First-principles data

formula	symmetry	system	theory	remark	result
F on O's site in amorphous Ga-Zn oxide (Ga:Zn = 2:1)	-	charge +1, as a fluoride ion, with F bonded to Ga at 1.91 Å, Ga at 2.00 Å, Zn at 2.43 Å	r2SCAN meta-GGA	a learned potential made the glass	harmonic frequency of the defect's highest localized mode with the host clamped 453 cm-1; Bader effective charge of that F -0.79 e
dissociation of adsorbed SiH2Br2 into SiHBr2* and H* on Si-terminated C54 TiSi2(111)	-	-	RPBE//rev-vdW-DF2	not checked against measurements	ΔEr (each adsorbed species calculated separately) -0.52 eV
pentatungsten trisilicide (W5Si3)	I4/mcm	point defect V_W	r2SCAN meta-GGA	not checked against measurements	migration volume ΔVm along [001] -0.1 Å3; effective attempt frequency from the Vineyard formula, c direction 550 THz; magnitude of the imaginary frequency at the saddle point along c 3.8 THz
amorphous InGaZnO4	-	O atom (bonded to 1 In, 1 Ga and 1 Zn; 2.43 Å from the defect) at an O vacancy (charge 0; the missing O was bonded to 2 In and 2 Zn; nearest metals In at 1.7 Å, Zn at 1.8 Å, In at 2.4 Å, Ga at 3.0 Å and Zn at 3.5 Å)	HSE06 on r2SCAN geometries	such values missed their lab check; a learned potential made the glass; includes a lasting rearrangement of the glass	NQCC C_Q for ¹⁷O 5.22 MHz
α-AlF3(01-12) decorated with a single added AlF3 unit	-	reaction Al* + 3 F* + 3 SiCl4(g) → AlCl3(g) + 3 SiFCl3(g) at the added Al atom (originally bonded to 5 F), 1.92 nm^2 surface supercell	rev-vdW-DF2//r2SCAN+rVV10	r2SCAN+rVV10 missed its lab check on which materials etch	net reaction energy per atom removed 2.13 eV
diamond cubic Si	Fd-3m	Ga on Si's site next to interstitial Fe, charge 0, spin 3/2, about C3v symmetry, nucleus: Ga with 4 Si at 2.33 to 2.44 Å and 1 Fe at 2.49 Å, part of the defect, 2.49 Å from the atom with the most spin	HSE06 hybrid DFT	the isotropic part lacks core polarization	smallest-magnitude principal value of the ⁶⁹Ga hyperfine tensor -13.1 MHz; ⁶⁹Ga principal hyperfine coupling constant (second largest in magnitude) -13.1 MHz; largest-magnitude principal value of the ⁶⁹Ga hyperfine tensor -23.3 MHz
gas-phase dissociative ionization e⁻ + AlH3(PMe3) → AlH3⁺ + PMe3 + 2 e⁻	-	-	B2GP-PLYP-D3(BJ)//ωB97X-D3(BJ)	not checked against measurements	thermochemical onset at 0 K 11.45 eV
nickel monoaluminide (NiAl)	Pm-3m	unsupported nanowire of diameter 0.56 nm with its axis along [100], made, wire stoichiometry Al3Ni3, 6 atoms in the 1D unit cell	PBEsol on rescaled r2SCAN geometries	this method missed its lab check on elements' work functions	work function 4.42 eV
reaction in water of the OH⁻ anion with the silicon nitride model compound Si(NH2)2F-NHSiH3 to break the Si–N bond	-	1 M etchant, 4 more waters treated explicitly, associative channel, distinct from the lowest-lying path found	ωB97M-V/SMD//B3LYP-D4	this method missed its lab check; ωB97M-V's Si-N barriers are far below those from measured etch rates	Gibbs energy of activation at 25 °C taken as the largest increase from the reactants or any preceding minimum 52.9 kJ mol⁻¹
bare Mo(110) surface	-	Mo atom (in ClMo; bonded to Cl, and to 4 Mo of the surface) of reacted MoCl5 (split into ClMo (on Mo) and 4 × Cl (on Mo)), adsorbate coverage of 0.89 per nm²	PBEsol ΔSCF on r2SCAN+rVV10 geometries	its lab check passed, but had no case like this; other products may be lower; less sure for a transition metal in a compound	molybdenum 3d5/2 electron binding energy below the Fermi level after calibration against a single experimental peak 227.35 eV; Mo 3d5/2 CLS relative to the substrate component -0.55 eV
free-standing (001) slab of polar orthorhombic (Pca21) Hf0.5Zr0.5O2 with 6 cation layers	-	[001] polar axis, Hf and Zr on alternating atomic planes, adsorption of 3 H2O per face plus transfer of 1 H⁺ from the positive to the negative face in each 26 Å² cell	one-shot HSE06 on r2SCAN+rVV10 orbitals and geometries	not checked against measurements; rough, as the bare film leaves this phase	total adsorption energy E_ads of H2O per cell, referenced to the clean film (negative = exothermic) -5.916 eV
anatase TiO2 co-doped with 2 Y on Ti and 2 Cl on O sites per 8 formula units	-	lowest-energy config. found, stress = 0, SG P-1	r2SCAN+rVV10	not checked against measurements; functionals give different forms of the anatase cell	effective number of nearest neighbors around Ti 5.1; maximum displacement d_max of Ti from its ideal site 0.81 Å; maximum displacement d_max of O from its ideal site 0.79 Å; maximum displacement d_max of Cl from its ideal site 1.22 Å
the aqueous cleavage of the Al-O bond of Al(OH)2(H2O)-OAl(OH)2(H2O) (a cluster model of Al2O3) by H2O2 (keeping its O-O bond)	-	3 further explicit waters, etchant at 1 mol/L, a path on which the metal first binds the new group	r2SCAN-D4/SMD//B3LYP-D4	this method missed its lab check; includes the metal's uptake of water; the metal may hold too few waters; forms with a further bridge, which can be much lower, were left out	ΔG(separated reactants → reactant complex) at 25 °C -19.0 kJ mol⁻¹; Gibbs free energy of the first transition state (Al-O bond formation) relative to the separated reactants at 25 °C -8.1 kJ mol⁻¹; relative Gibbs energy of intermediate 1 (bond intact, new group other than H2O on the metal center, 25 °C, separated reactants = 0) -16.4 kJ mol⁻¹; Gibbs free energy change from the isolated reactants to the second transition state (hydrogen transfer) at 25 °C 0.8 kJ mol⁻¹; relative Gibbs energy ΔG of INT2 (bond uncleaved, incoming non-water group bound to the metal, 25 °C, separated reactants as zero) -5.8 kJ mol⁻¹; Gibbs free energy change from the isolated reactants to transition state 3 (aluminum–oxygen bond scission) at 25 °C 29.6 kJ mol⁻¹
a-HfO2 slab with 6.7 surface OH per nm²	-	reaction O-H* + Hf(NEtMe)4 → O-Hf(NEtMe)3* + HNEtMe (Hf(NEtMe)4 = tetrakis(ethylmethylamido)hafnium) at a full inhibitor layer of (dimethylamino)trimethylsilane (bound by SiMe3(NMe2) + H* → SiC3H9* + C2H7N; 2.5 per nm²), simulation cell cross-section 1.19 nm²	ωB97M-V//r2SCAN+rVV10	not checked against measurements; a surface atom is drawn up, over an unknown barrier; from a constrained structure, not a true saddle; one patch of a glass that a learned potential made; the top may be a constrained point on the way into the layer	TS energy relative to separated reactants 0.58 eV; energy barrier with respect to the adsorbed state 1.71 eV; inhibitor-induced shift in transition-state energy (inhibited minus uninhibited surface, each at its best site) 2.83 eV
elementary step H2O* → OH* + H* on O-covered Ir(111) with 9.7 preadsorbed O atoms per nm²	-	cell cross-section 1.03 nm^2	harmonic transition-state theory on RPBE//rev-vdW-DF2	the layer rearranges into a higher form than its reference, and a lower one may exist; the search may have missed a lower arrangement of the layer	log10 of the reverse rate constant in s⁻¹ at 300 °C, per site at unit coverages 10.2; log10 of the unblocked reaction probability per gas-surface encounter at 300 °C (no blocking by the layer) -16.3
a-InZnO (In:Zn = 1:5)	-	Zn atom (bonded to 5 O; to 4 O without the defect; 2.73 Å from the defect) at interstitial H (charge +1; as a hydroxyl; nearest metals Zn at 2.4 Å, Zn at 2.5 Å, Zn at 2.6 Å, Zn at 2.6 Å and Zn at 2.7 Å)	r2SCAN meta-GGA	not checked against measurements; a learned potential made the glass; includes a lasting rearrangement of the glass; without the cell's charged background, about 0.2 eV higher per unit of positive charge; with the core hole its sign may differ	initial-state ΔBE(Zn 1s) vs. the Zn mean in the defect-free film -0.25 eV; defect-induced initial-state shift in the Zn 1s binding energy of the same atom -0.13 eV
elementary step hfac* + NH3* → H(hfac)* + NH2* over Ru(0001)	-	Hhfac: hexafluoroacetylacetone (enol), hfac: hexafluoroacetylacetonate	harmonic transition-state theory on optB88-vdW//rev-vdW-DF2	the same calculation in rev-vdW-DF2 missed its lab check on barriers; a lower minimum lies just before the saddle	200 °C forward rate constant per site at unit coverages, log10(k/s⁻¹) 3.6; 300 °C forward rate constant per site at unit coverages, log10(k/s⁻¹) 5.0; 400 °C forward rate constant per site at unit coverages, log10(k/s⁻¹) 6.0
methyl-functionalized amorphous SiO2 (model of SiOCH) with 2.8 Si-CH3/nm² and 1.4 OH/nm²	-	reaction O-H* + Ru(dmbd)(CO)3 → O-Ru(CO)3(dmbd·H)* (Ru(dmbd)(CO)3 = tricarbonyl(2,3-dimethylbutadiene)ruthenium), 1.45 nm² supercell, gas pressure 10 Pa	transition-state theory on rev-vdW-DF2//r2SCAN+rVV10	this method missed its lab check on sticking probabilities; a lower path may exist; one patch of a glass that a learned potential made; the product can fall back, so it assumes a further step that takes 1 s; the slab may have a lower form	log10 of the net rate per site in s⁻¹ at 150 °C, ignoring competing reactions -10.1; log10 of the net rate per site in s⁻¹ at 250 °C, ignoring competing reactions -10.9; log10 of the net rate per site in s⁻¹ at 350 °C, ignoring competing reactions -11.6; log10 of the net rate per site in s⁻¹ at 450 °C, ignoring competing reactions -12.0
surface reaction CHCO_ads → CH_ads + CO_ads over Ni(111)	-	-	harmonic transition-state theory on r2SCAN+rVV10//rev-vdW-DF2	the same calculation in rev-vdW-DF2 missed its lab check on barriers	base-10 logarithm of the forward reaction rate constant in s⁻¹ at 200 °C 8.3; base-10 logarithm of the forward reaction rate constant in s⁻¹ at 300 °C 9.2; base-10 logarithm of the forward reaction rate constant in s⁻¹ at 400 °C 9.8; log10 of the reverse rate constant in s⁻¹ at 300 °C, per site at unit coverages 3.7
gas-phase reaction B(iPr)3 → B(iPr)2 + iPr	-	-	ωB97M-V//PBE0-D3(BJ)	not checked against measurements	bond-breaking enthalpy at 298 K 407.8 kJ mol⁻¹; ΔG (298 K, 1 bar) 343 kJ mol⁻¹; ΔG (500 K, 1 bar) 298 kJ mol⁻¹; ΔG (700 K, 1 bar) 253 kJ mol⁻¹
C	Fd-3m	N on C's site next to a vacancy of C, charge -2, spin 1/2, about Cs symmetry, nucleus: C with 4 C at 1.48 to 1.55 Å, 1.48 Å from the atom with the most spin, mean of 2 alike	r2SCAN on HSE06 geometries	-	spin density integrated over the atom's Voronoi cell -0.006 electrons
gas-phase dissociation MoCl(PMe3) → Mo(PMe3) + Cl	-	-	PBE0-D3(BJ)//ωB97X-D3(BJ)	not checked against measurements; a ground state's spin is unsure	BDE(0 K) 5.00 eV
beta-trisilicon tetranitride	P6_3/m	point defect Fe_Si, charge -1, spin 5/2, about Cs symmetry, nucleus: N with 2 Si at 1.68 Å and 1 Fe at 1.90 Å, 1.9 Å from the atom with the most spin	r2SCAN on HSE06 geometries	-	¹⁴N quadrupole coupling constant e²qQ/h -1.22 MHz; spin density integrated over the atom's Voronoi cell 0.199 electrons
attack of aqueous HCl on Si(SiH3)3–H (molecular model of Si) with Si–H bond rupture	-	direct reaction with 1 M pre-associated etchant without forming an adduct, 3 extra explicit solvent waters	PBE0-D3(BJ)/SMD//B3LYP-D4	this method missed its lab check; the change with temperature is unreliable	decadic logarithm of the Eyring–Polanyi rate per bond in s⁻¹ at 80 °C with the pre-formed etchant complex at 1 mol dm⁻³ -2.7
gas-phase reaction GeMe3 → GeMe2 + Me	-	-	CCSD(T)//PBE0-D3(BJ)	a structure keeps a stray imaginary mode	bond-breaking enthalpy at 298 K 199.9 kJ mol⁻¹
dissociative electron capture by gaseous HOCH2CH2OH to give HOCH2CH2O + H⁻	-	parent molecule: ethylene glycol	B2GP-PLYP-D3(BJ)//ωB97X-D3(BJ)	not checked against measurements	thermochemical onset at 0 K 3.86 eV
SrCd	Pm-3m	-	r2SCAN + Boltzmann transport with electron-phonon scattering	this method missed its lab check	phonon-limited electrical resistivity at 295 K 19.1 μΩ·cm; λ_mfp at 295 K, from ρλ/ρe-ph 7.26 nm
Ti(OMe)4 adsorbed on fluorinated α-Al2O3(0001), with 15.3 bridging F per nm²	-	molecularly adsorbed at 0.73 per nm²	r2SCAN+rVV10	not checked against measurements; counts from the monomer, though the vapour can be largely dimers	adsorption energy E_ads (negative = exothermic) -0.56 eV
reaction C2H4* → 2 CH2* on Si-terminated tetragonal MoSi2(112)	-	-	harmonic transition-state theory on rev-vdW-DF2	this method missed its lab check on barriers	base-10 logarithm of the forward reaction rate constant in s⁻¹ at 200 °C -3.4; base-10 logarithm of the forward reaction rate constant in s⁻¹ at 300 °C -0.4; base-10 logarithm of the forward reaction rate constant in s⁻¹ at 400 °C 1.6; log10 of the reverse rate constant in s⁻¹ at 300 °C, per site at unit coverages 0.4; log10 of the reaction probability per incident gas molecule at 300 °C -6.5
monoclinic ZrO2	P21/c	Cl on O's site next to a vacancy of O, in its lowest form at each charge	r2SCAN meta-GGA	its two charges lie on unlike sites or axes; not checked against measurements	double donor level (2+/1+) above Ev 3.47 eV; ∂(ε(+2/+1) − E_VBM)/∂P 67 meV/GPa; pressure derivative of the (+2/+1) level depth below the conduction-band minimum -66 meV/GPa
pristine W(110)	-	reaction Mo(C6H6)2 → C12H11Mo* + H* (by C-H scission) at a full inhibitor layer of (dimethylamino)trimethylsilane (bound by SiMe3(NMe2) → SiC5H14N* + ½ H2; 2.0 per nm²), 1.48 nm² supercell, gas pressure 10 Pa	transition-state theory on optB88-vdW//r2SCAN+rVV10	not checked against measurements; a structure isn't fully relaxed; no path to this product was searched; the inhibitors move aside, over an unknown barrier; with estimated vibrations	log10 of the net rate per site in s⁻¹ at 150 °C, ignoring competing reactions -12.1; log10 of the net rate per site in s⁻¹ at 250 °C, ignoring competing reactions -9.9; log10 of the net rate per site in s⁻¹ at 350 °C, ignoring competing reactions -8.4
thermal ALD of Al3Ti on Al-terminated Al3Ti(110) from TiCpCl3, then Al(CH3CH(CH2)CH3)3	-	doses: 10 Pa for 2 s then 100 Pa for 10 s, with 5 s purges	a mean-field microkinetic model on r2SCAN+rVV10//rev-vdW-DF2 (worse than guessing on published processes)	this model missed its lab check; the model has no sink for the precursor's carbon, so any that stays limits growth; no growth of Al3Ti, with solid C favoured; that may be false, as this functional puts deposition too far uphill; the co-reactant alone keeps depositing its own metal	net number of Al atoms deposited per unit area per cycle at 400 °C 0.00 atoms/nm²; net number of Ti atoms deposited per unit area per cycle at 400 °C 0.00 atoms/nm²